Computed values

compound & case & functional & remark & result \\
\hline
amorphous In-Ga-Zn oxide (In:Ga:Zn = 1:3:6) & O atom (neighbours Ga at 1.80 Å (which has 4 O), Ga at 1.85 Å (4 O), Zn at 2.06 Å (4 O); 3.22 Å from the defect) at an O vacancy (charge +2; the missing O was bonded to 2 Ga and 1 Zn; nearest metals Ga at 1.8 Å, Zn at 2.0 Å, Ga at 2.7 Å, Zn at 3.0 Å and Zn at 3.5 Å) & HSE06 on r2SCAN geometries & such values missed their lab check; a learned potential made the glass; includes a lasting rearrangement of the glass; the sign means little, as η is near 1 & ¹⁷O quadrupole coupling constant (C_Q) 5.51 MHz; ηQ 0.93 \\
EtOH adsorbed on bare rutile TiO2(110) & coverage 0.87 per nm², intact & r2SCAN+rVV10 & - & substrate deformation energy E_def,sub 0.31 eV; adsorbate preparation energy 0.10 eV; adsorbate-surface interaction energy E_int at the adsorbed geometry -1.88 eV; non-local van der Waals contribution to the adsorption energy -0.33 eV \\
(100)-oriented NiO with a clean surface & reaction Ni* + Ga(CH3)3(g) → [1 Ga in Ni's place, with 1 CH3 adsorbed]* + Ni(CH3)2(g) at a top Ni atom (originally bonded to 5 O), 1.38 nm² supercell & ωB97M-V//r2SCAN+rVV10 & not checked against measurements; another spin state is close in energy & ΔE_conv 1.52 eV \\
the aqueous conversion of [Ti(C7H5O2)(OH)3(H2O)2] (distorted octahedral, singlet, ligand bound by 1 carboxyl O) to [Ti(C7H5O2)(OH)3] (trigonal bipyramidal, singlet, ligand bound by 2 carboxyl O) & balanced by liquid water; ligand, in any protonation state: benzoate & PBE0-D3(BJ)/SMD//B3LYP-D4 with no outer waters & not checked against measurements & change in standard Gibbs free energy at 25 °C -4.3 kJ mol⁻¹ \\